First-principles data

Formula & Symmetry & System & measured & Theory & Remark & Result \\
\hline
zinc-blende BeS & F$\bar{4}$3m & +2% biaxial strain in the (110) plane & - & r2SCAN+D3(BJ)-ATM & - & strain energy 7.994 meV per atom; average in-plane stress (tensile positive) 4.369 GPa \\
orthorhombic Ga$_{3}$PAs$_{2}$ & Imm2 & - & - & PET-MAD-S 1.6 (machine-learned potential) & - & cell volume per atom 21.9 Å³ per atom \\
rhombohedral YMgNS & R$\bar{3}$m & - & - & HSE06+D3(BJ) & - & calculated band-gap energy 2.66 eV \\
hexagonal LaAlSn & P$\bar{6}$m2 & - & - & MACE-MPA-0 (machine-learned potential) & without LO-TO splitting & highest Γ-point phonon frequency 323 1/cm \\
monoclinic Sr$_{5}$CdO$_{6}$ & C2/m & - & - & PBEsol & - & electron band mass 0.35 mₑ \\
orthorhombic In$_{4}$AuSb$_{5}$ & Imm2 & - & - & SCAN+rVV10 & - & average DOS within approximately ±0.2 eV of the Fermi level 0.448 states/eV per atom \\
Ba3 Hf1 O9 Sn1 Zr1 & P3m1 & - & - & PBEsol & doubtful & harmonic mean of the directional hole effective masses 1.178 mₑ \\
Hf2TaN3 & Immm & - & - & PBEsol & - & cell volume per atom 11.1 Å³ per atom \\
monoclinic Cd$_{3}$PI$_{3}$ & Pm & - & - & PBEsol & - & cell volume per atom 35.1 Å³ per atom \\
tetragonal WTiPd$_{4}$ & P4/mmm & - & - & PBEsol & - & compression modulus 210 GPa \\
tetragonal ScZrRh$_{6}$ & P4/mmm & - & - & PBEsol & - & C33 317.6 GPa; C44 149.9 GPa; ν$_{VRH}$ 0.289; longitudinal wave speed c$_{L}$ in a polycrystal 5.915 km/s; isotropic aggregate V$_{S}$ 3.223 km/s; θ$_{D}$^el 436.9 K \\
HfSn2GeO8 & Cmm2 & - & - & PBEsol & - & static ε$_{r}$ 16.0 \\
half-Heusler TiPtGe & F-43m & at 3 GPa & - & PBEsol & - & cell volume per atom 17.0 Å³ per atom \\
Ba3SrC8 & C2 & - & - & HSE06 & without LO-TO splitting & highest Γ-point phonon frequency 1936 1/cm \\
rhombohedral CaAl$_{2}$As$_{2}$ & R$\bar{3}$m & - & - & r2SCAN & - & C13 33.43 GPa; C33 117.4 GPa; C44 41.65 GPa; ν$_{VRH}$ 0.221; longitudinal wave speed c$_{L}$ in a polycrystal 5.952 km/s; isotropic aggregate V$_{S}$ 3.564 km/s \\
cubic Ba$_{2}$AlTaO$_{6}$ & Fm$\bar{3}$m & - & - & LDA & - & cell volume per atom 12.3 Å³ per atom \\
tetragonal TaNbCo$_{2}$Si$_{2}$ & P$\bar{4}$m2 & +1.5% biaxial strain in the (001) plane & - & PBEsol & - & strain energy 7.887 meV per atom; average in-plane stress (tensile positive) 5.746 GPa \\
orthorhombic Mg$_{3}$CdO$_{4}$ & Cmmm & - & - & SevenNet-0 (machine-learned potential) & without LO-TO splitting & highest Γ-point phonon frequency 554 1/cm \\
triclinic CsRb$_{3}$H$_{4}$Se$_{4}$ & P1 & -2% uniaxial strain along [100] & - & PBEsol & - & lowest Γ-point phonon frequency excluding acoustic modes (imaginary reported as negative) 21.79 1/cm; mean electronic dielectric constant ε$_{∞}$ 3.232; mean long-wavelength refractive index 1.798 \\
tetragonal Ge$_{5}$SSe$_{2}$Te$_{2}$ & I4mm & - & - & rev-vdW-DF2 & - & electron band mass 0.21 mₑ \\
W2SiGe3 & Amm2 & - & - & HSE06 & - & average DOS within approximately ±0.2 eV of the Fermi level 0.081 states/eV per atom; G$_{VRH}$ 180.1 GPa; VRH Young's modulus 420.0 GPa; ν$_{VRH}$ 0.166; longitudinal wave speed c$_{L}$ in a polycrystal 6.206 km/s; isotropic aggregate V$_{S}$ 3.927 km/s \\
tetragonal Zr$_{3}$MoRu$_{2}$ & P4/mmm & - & - & r2SCAN & without LO-TO splitting & highest Γ-point phonon frequency 264 1/cm \\
orthorhombic MgZnSnO$_{4}$ & Imma & - & - & r2SCAN+D3(BJ) & - & electron band mass 0.28 mₑ \\
tetragonal Ti$_{2}$RuZn & P4/mmm & - & - & HSE06 & - & cell volume per atom 14.8 Å³ per atom \\
orthorhombic K$_{2}$AgI$_{2}$Br & Immm & - & - & PET-OMat-S (machine-learned potential) & - & cell volume per atom 38.3 Å³ per atom \\
Zr4CoPd & P4/mmm & - & - & TM & - & average DOS within approximately ±0.2 eV of the Fermi level 0.878 states/eV per atom; spin polarization ratio near the Fermi energy 4.15 %; highest spin magnetic moment among all atomic sites 1.207 μ_B \\
cubic Ba$_{2}$RuInO$_{6}$ & Fm$\bar{3}$m & - & - & r2SCAN & not the ground state & magnetization M 0.30 μB/atom \\
akimotoite (MgSiO3) & R-3 & - & MgSiO3 (enstatite, Pbca): thermal conductivity = 4.5 W/(m K) (298 K, average of literature measurements, mostly 20-35 C), thermal conductivity = 4.34 W/(m K) (293 K) & r2SCAN & - & lowest Γ-point phonon frequency excluding acoustic modes (imaginary reported as negative) 293.2 1/cm; average κ$_{L}$ at 300 K 25.70 W/(m·K); in-plane (⊥ c) lattice thermal conductivity at 300 K 28.27 W/(m·K); lattice thermal conductivity in the c direction at 300 K 20.56 W/(m·K); average lattice thermal conductivity of the isotopically pure crystal at 300 K 26.21 W/(m·K) \\
tetragonal PtSe & P4$_{2}$/mmc & - & - & PBEsol & - & average DOS within approximately ±0.4 eV of the Fermi level 0.272 states/eV per atom; highest Γ-point phonon frequency of the simulation cell 284.7 1/cm \\
Ta6AgPd3 & Amm2 & - & - & PET-OMAD-S (machine-learned potential) & - & lowest Γ-point phonon frequency excluding acoustic modes (imaginary reported as negative) 53.01 1/cm \\
monoclinic NbWS$_{4}$ & P2/m & - & - & rVV10 & - & average DOS within approximately ±0.4 eV of the Fermi level 0.502 states/eV per atom; highest Γ-point phonon frequency of the simulation cell 381.1 1/cm \\
CaCo3SnGe & P-6m2 & on the lattice of CaRh3SnGe & - & mBEEF & doubtful & spin polarization ratio near the Fermi energy -21.42 % \\